Calculated properties

With rev-vdW-DF2, we obtain for one Sn atom filling a monovacancy 2.2 Å beneath the Ti(0001) surface (remark: this method missed its lab check on pure metals; magnetic, but relaxed without spin; reference state: magnetic, but relaxed without spin) an energy change on moving the impurity to this site from an equivalent site 4.5 Å below the surface of 0.41 eV.